crystal, case, theory, remark, result
antipolar Pbca-Hf₀.₅Zr₀.₅O₂ with 3.12% of the host cations replaced by magnesium and 1.56% of the oxygen sites left vacant to compensate, "epitaxially strained to the (001) plane of the polar phase at -2% biaxial strain, in its own lowest-energy orientation, single Zr₁₆Hf₁₅MgO₆₃ SQS", HSE06 on r2SCAN+rVV10 geometries, not checked against measurements, calculated band gap (counting any defect levels) 5.48 eV
polar o-ZrO₂ with 12.5% of the cations replaced by Ga and 3.12% of the O sites left vacant as compensation, "(001) thin film under 0% biaxial strain, one quasirandom Zr₂₈Ga₄O₆₂ supercell", HSE06 on r2SCAN+rVV10 geometries, not checked against measurements; the polar phase is strongly distorted, calculated band gap (counting any defect levels) 5.40 eV
"monoclinic ZrO₂, space group P21/c, doped with lanthanum (6.25% of cation sites) and containing 1.56% compensating oxygen vacancies", "epitaxially strained to the (001) plane of the polar phase at 0% biaxial strain, in its own lowest-energy orientation, single Zr₃₀La₂O₆₃ SQS", HSE06 on r2SCAN+rVV10 geometries, not checked against measurements, calculated band gap (counting any defect levels) 5.04 eV
180° polarization domain wall on (21-30) in wurtzite-structure ZnS, "kinked IDB*, kink spacing 2½ cells, migrating by kink motion, -2% biaxial strain perpendicular to the polar axis", HSE06 on r2SCAN+rVV10 geometries, not checked against measurements; small changes of the gap are unreliable, "calculated band gap (of a single domain, on the supercell's k-mesh) 3.36 eV; calculated band gap (with the walls, on the supercell's k-mesh) 3.41 eV; VBM position relative to the single-domain VBM 0.00 eV; change in conduction band minimum from the single-domain value 0.05 eV"